Calculated properties

compound  system  functional  remark  net Rh loading per cycle at T = 400 °C [atoms/nm²]
thermal ALD of Rh on Rh(211) from Rh(CH2CHCHCH2)Cp, then O2, then H2  doses: 10 Pa for 2 s then 100 Pa for 10 s then 100 Pa for 10 s, with 5 s purges  a mean-field microkinetic model on RPBE//rev-vdW-DF2 (worse than guessing on published processes)  this model missed its lab check; every site acts as a step edge in the model; the precursor already loosens a ligand as it lands; the model has no sink for the precursor's carbon, so any that stays limits growth; saturation is unsure, as dense layers rebuild the surface; no growth of Rh; that may be false, as this functional puts deposition too far uphill; the outcome rests on a by-product's vapour pressure, which is very unsure  0.13